| Compound | Case | Method | Remark | Stable charge q (E_F at the ML MoS₂ VBM) [e] | Charge state with the lowest formation energy for E_F at the CBM of ML MoS₂ [e] |
|---|---|---|---|---|---|
| O vacancy near the a-Al₂O₃/monolayer-MoS₂ interface | site in the amorphous Al₂O₃ film, 2.6 Å off interface 2, CN = 3 (Al) | r2SCAN+rVV10 | one site in one model; shallow levels aren't counted; a nearby site is lower; a lower state of another sort isn't counted; a lower structure may be missing | 2 | 1 |